DFT results

Calculations on the gas-phase reaction of Ir(CH2CHCH2)(CO)3 with NH3 giving the oxidative-addition product IrH(CH2CHCH2)(NH2)(CO)3 with r2SCAN-D4//ωB97X-D3(BJ) (remark: the same calculation in ωB97M-V missed its lab check on activation energies) yield an enthalpic barrier at 298 K from infinitely separated reactants along the singlet reaction path of 170.6 kJ/mol.
Calculations on the breaking of the Si-O bond in a cluster model of SiO2, Si(OSiH3)(OH)F-OSiH3, by HF with H3O⁺ participation in the aqueous phase (3 further explicit waters, etchant at 1 mol/L, its parts already together, associative path) with ωB97M-V/C-PCM//B3LYP-D4 (remark: this method missed its lab check) yield a Gibbs free energy barrier at 25 °C (largest rise from the reactants or any preceding minimum) of 69.6 kJ/mol and a log10 of the pseudo-first-order Eyring rate constant per bond in s⁻¹ at 25 °C and 1 mol/L preassociated etchant of 0.6.
Calculations on the product complex of the gas-phase reaction Mo(N(CH3)2)4 + SiH3NHSiH3 → Mo(N(SiH3)2)(N(CH3)2)3 + HN(CH3)2 (singlet; second reactant: a molecular model of an imide bridge; surface modeled: silicon nitride) with r2SCAN-D4//ωB97X-D3(BJ) (remark: not checked against measurements) yield a ΔH_298 with respect to the isolated reactants of -21.5 kJ/mol.
Calculations on an O atom (bonded to 2 Ga and 1 Zn at 1.83 to 2.06 Å) in amorphous InGaZnO4 of low density (4.75 g/cm³) (defect-free, quenched sample 5) with HSE06 on r2SCAN geometries (remark: such values missed their lab check; a learned potential made the glass) yield a ¹⁷O C_Q of 5.64 MHz.
Calculations on MoOBr/t-MoSi2(112) (Si-terminated) with rev-vdW-DF2 yield a shortest Mo–Si bond length between adsorbate and surface of 2.51 Å, a nearest-neighbor distance from adsorbate Mo to surface Mo of 3.19 Å, a shortest O–Si bond length between adsorbate and surface of 1.67 Å, an internal Mo-Br bond length of the adsorbate of 2.46 Å and an internal Mo-O bond length of the adsorbate of 1.96 Å.
With RPBE//rev-vdW-DF2, we obtain for the reaction 13/15 Al3Ta(s) + TaBr5(g) → 14/15 Ta2Al(s) + 5/3 AlBr3(g) (remark: this method missed its lab check, putting depositions too far uphill) a ΔE_el for the reaction of -0.77 eV, a thermodynamic driving force as ΔG of reaction at 200 °C, each gas at 1 bar of -1.41 eV, a thermodynamic driving force as ΔG of reaction at 300 °C, each gas at 1 bar of -1.54 eV and a thermodynamic driving force as ΔG of reaction at 400 °C, each gas at 1 bar of -1.66 eV.
With ωB97M-V/SMD//B3LYP-D4 with 12 explicit outer waters and a learned potential's vibrations, we obtain for the aqueous conversion of [Ce(SO4)2(OH)(H2O)5]²⁻ (dodecahedral, doublet, ligand bound by 2 sulfuryl O) to [Ce(SO4)2(OH)(H2O)4]²⁻ (dodecahedral, doublet, ligand bound by 3 sulfuryl O) (balanced by liquid water; ligand, in any protonation state: sulfate) (remark: not checked against measurements; unsure by about 10 kJ/mol) a standard Gibbs energy difference (products − reactants) at 25 °C of 16.0 kJ/mol.
Calculations on the reaction MoOF4 → MoOF3* + F* at a full inhibitor layer of acetylacetone (enol) (bound by Hacac → C5H7O2* + ½ H2; 3.4 per nm²) on bare TiN(100) (1.78 nm² cell) with r2SCAN+rVV10 (remark: not checked against measurements; its electronic state is in doubt; the adsorbed precursor is ionized, so this holds only at about one per cell) yield an activation energy E_a referenced to the adsorbed state of 1.45 eV.
Calculations on interstitial hydrogen (H_i) diffusion in hexagonal TaB2 (P6/mmm, #191) (at the highest saddle for diffusion in three dimensions, H next to 2 B) with r²SCAN (remark: the real crystal is probably full of vacancies, unlike this ideal one) yield a minimum H-B distance of 1.29 Å, a distance from H to the nearest ideal B lattice site of 1.19 Å and a H jump distance of 1.40 Å.
With GGA-PBEsol, we obtain for the Σ75 (7-51)[11-2] symmetric tilt grain boundary in rock-salt ZrN (remark: not checked against measurements) a W_sep of 3.22 J/m2.
Calculations on the reaction Al(N(CH3)2)2(Cp)* → Al(N(CH3)2)2* + (Cp)* on Al-terminated γ-TiAl(110) with r2SCAN+rVV10//rev-vdW-DF2 (remark: the same calculation in rev-vdW-DF2 missed its lab check; the slab's lower magnetic state isn't used) yield an intrinsic activation energy of the surface step, from the adsorbed reactant of 0.33 eV and an apparent activation barrier, referenced to the gas-phase reactant of -2.45 eV.
Calculations on the nitrogen-gallium pair (NO–GaSi) in quartz (SiO2) (P3221, #154) (charge 0, C1 symmetry, atom: the defect's N, with 1 Si and 1 Ga as neighbours) with HSE06 at r2SCAN's lattice yield an ω_E (stiffest axis, all other atoms clamped) of 744 cm^-1.
Calculations on tetragonal Ca5Ag3 (I4/mcm, #140) (r2SCAN structure) with PBEsol + Boltzmann transport with a constant relaxation time (remark: the same calculation in r2SCAN missed its lab check on Hall coefficients for a constant mean free path) yield a low-field ordinary Hall constant at 295 K for a field applied along the a direction (positive if hole-like) of -8.79 ×10⁻¹⁰ m³/C, a 295 K low-field ordinary Hall coefficient (B along c, electrons negative, holes positive) of -4.69 ×10⁻¹⁰ m³/C and an orientationally averaged weak-field ordinary Hall coefficient at 295 K of -7.43 ×10⁻¹⁰ m³/C.
Calculations on the gas-phase reaction CdBr → Cd + Br with a collision-limit estimate on ωB97M-V//PBE0-D3(BJ) (remark: not checked against measurements) yield a common logarithm of an upper bound on the high-pressure-limit rate constant in s⁻¹ at 200 °C of -2.4, a common logarithm of an upper bound on the high-pressure-limit rate constant in s⁻¹ at 300 °C of 0.4 and a common logarithm of an upper bound on the high-pressure-limit rate constant in s⁻¹ at 400 °C of 2.4.
Calculations on Ni(CH3C(O)CHC(CH2)O)(acac) adsorbed on Ni(111) (acac: acetylacetonate) with rev-vdW-DF2 yield an adsorbate net charge from Bader charge analysis of -1.02 e, an adsorption-induced work function change at a coverage of one adsorbate per 1.32 nm² of -1.16 eV and a harmonic ν_max of the adsorbate of 3060 cm^-1.
Calculations on the RhCl2⁺ + NH2 + 2e⁻ channel in electron ionization of gas-phase RhCl2(NH2) with CCSD(T)//ωB97X-D3(BJ) (remark: not checked against measurements; some of this molecule's thresholds have a large triples correction; a ground state's spin is unsure) yield a thermochemical threshold at 0 K of 12.44 eV.
Calculations on Ba-doped monoclinic HfO2 (P21/c) with Ba on 3.12% of cation sites and charge-compensating vacancies on 1.56% of O sites (clamped to the polar phase's (001) plane at -1% biaxial strain, in its own lowest orientation, one quasi-random Hf31BaO63 cell) with HSE06 on r2SCAN+rVV10 geometries (remark: not checked against measurements) yield a shift of the highest occupied level from its position in the polar Pca2_1 film, using anion alignment of -0.05 eV and a CBM relative to the polar Pca21 film's CBM, anion-aligned of 0.04 eV.
Calculations on SiFI3(a) → SiI3(a) + F(a) on the (110) face of CsCl-prototype RuSi terminated by both Ru and Si with rev-vdW-DF2 (remark: not checked against measurements) yield an energy of reaction with all species adsorbed separately of -0.96 eV.
Calculations on a stack of pseudomorphic GaP on Si(001) (interface 1) with r²SCAN (remark: not checked against measurements) yield a conduction band offset (CBM of GaP less that of Si) of 0.34 eV.
Calculations on an O atom (bonded to 1 Ga and 3 Zn; 3.82 Å from the defect) at interstitial H (charge +1; as a hydroxyl; nearest metals Zn at 2.3 Å, Zn at 2.4 Å, Zn at 2.5 Å, Zn at 2.7 Å and Zn at 3.0 Å) in amorphous Ga-Zn oxide (Ga:Zn = 1:5) with r²SCAN (remark: such values missed their lab check; a learned potential made the glass) yield a ¹⁷O C_Q of 3.39 MHz and a η_Q of 0.69.
With RPBE on rescaled PBEsol geometries, we obtain for the solute W on the (111) surface of Cu (Fm-3m) (unreconstructed, with the A step (close-packed, with a square microfacet), on the vicinal (557) surface with terraces 12.4 Å wide, one W per 7.6 Å of step, with W in place of a top-layer Cu atom at the step's foot) a magnetic moment on the W atom of 0.3 Bohr magnetons.
With B2GP-PLYP-D3(BJ)//ωB97X-D3(BJ), we obtain for the process e⁻ + SnF4(AsH3) → SnF4⁻ + AsH3 (DEA, gas phase) (remark: not checked against measurements) a thermochemical threshold at 0 K of -1.95 eV.
Calculations on the reaction O-MoCl4* + H2O → O-MoCl3(OH)* + HCl (co-reactant's ligand exchange; following O-H* + MoCl5 → O-MoCl4* + HCl; the grafted Mo is bonded to one O of the surface) on hydroxylated α-Al2O3(0001) with 15.3 bridging OH/nm² (1.37 nm² cell) with r2SCAN+rVV10 yield an interatomic distance of the newly created Mo-O bond in the reaction product of 1.92 Å.
Calculations on indium substituting for zirconium (InZr) in monoclinic ZrO2 (P21/c, #14) (charge -1) with r²SCAN (remark: such values missed their lab check) yield an O 1s binding energy shift from the defect-free crystal in the initial-state approximation, for one atom 2.1 Å from the defect centre (lower value of 2 site types at this distance) of -0.39 eV, an O 1s BE(defective) − BE(pristine), initial state only, single atom, higher-valued of 2 kinds of site at 2.1 Å from the defect centre of -0.33 eV, an O 1s BE(defective) − BE(pristine), initial state only, 2-atom mean for the lower-valued of 2 kinds of site at 2.2 Å from the defect centre of -0.40 eV, an O 1s BE(defective) − BE(pristine), initial state only, single atom, higher-valued of 2 kinds of site at 2.2 Å from the defect centre of -0.25 eV, an O 1s binding energy shift relative to defect-free bulk in the initial-state approximation (single atom 2.3 Å from the defect centre) of -0.24 eV and an O 1s binding energy shift relative to defect-free bulk in the initial-state approximation (single atom 2.4 Å from the defect centre) of -0.46 eV.
Calculations on the reaction O-H* + MoOCl4 → O-MoOCl3* + HCl (first ligand exchange) on hydroxylated monoclinic HfO2(-111), with 2.3 terminal OH and 2.3 bridging OH per nm² (1.31 nm² cell) with RPBE//r2SCAN+rVV10 (remark: r2SCAN+rVV10 missed its lab check on barriers; a lower path may exist) yield an E_a (relative to the adsorbed state) of 0.62 eV, a transition-state energy relative to the separated reactants of 0.63 eV and a backward barrier from the adsorbed products of 0.59 eV.
Calculations on the gas-phase DEA pathway from SnH2(NH2) to the fragment anion NH2⁻ and its neutral counterpart SnH2 with ωB97M-V//ωB97X-D3(BJ) (remark: not checked against measurements) yield a thermochemical threshold at 0 K of 1.41 eV.
With rev-vdW-DF2, we obtain for the reaction Mo(EtCp)* + O* → Mo(cyclo[C(CHCH3)CHCHCHCH])* + OH* on Mo(110) (remark: this method missed its lab check; the barrier may be too low, as DFT didn't follow the whole path) an energy barrier measured from the isolated adsorbed reactants of 1.56 eV.
Calculations on wz-ZnO with a cation-site Ca concentration of 8.33% ((0001) film at +3% biaxial strain, one quasi-random Zn44Ca4O48 cell, single domain) with r2SCAN+rVV10 (remark: this method missed its lab check) yield a substrate-clamped piezoelectric constant d33,f in the out-of-plane direction of 14.36 pm/V.
With ωB97M-V//ωB97X-D3(BJ), we obtain for the gas-phase dissociative electron attachment e⁻ + tmeda → CH2NMe2⁻ + CH2NMe2 (parent molecule: tetramethylethylenediamine) (remark: not checked against measurements) a thermochemical threshold at 0 K of 3.30 eV.
With HSE06 on r2SCAN+rVV10 geometries, we obtain for antipolar orthorhombic (Pbca) HfO2 with Mn on 9.38% of the cation sites and compensating vacancies on 4.69% of the O sites (stress-free, one quasi-random Hf29Mn3O61 cell) (remark: not checked against measurements; the polar phase is strongly distorted) a relative energy (polar Pca2_1 phase = 0) of -1.8 meV per formula unit.
With r2SCAN+rVV10, we obtain for hexagonal wurtzite Al0.67Sc0.33N having Ca on 6.25% of its cation sites and compensating vacancies on 2.08% of its N sites (stress-free, one quasi-random Al29Sc16Ca3N47 cell, single domain) (remark: this method missed its lab check) a piezoelectric coefficient d33 of 22.7 pm/V, a piezoelectric coefficient d31 of -8.5 pm/V, a piezoelectric coefficient d15 of -3.5 pm/V and an effective piezoelectric coefficient d33,f of a clamped film along c of 12.32 pm/V.
Calculations on the gas-phase dissociative ionization e⁻ + SiCl2(NCMe) → SiCl(NCMe) + Cl⁺ + 2 e⁻ (NCMe: acetonitrile) with CCSD(T)//ωB97X-D3(BJ) (remark: not checked against measurements) yield a thermochemical threshold at 0 K of 17.04 eV.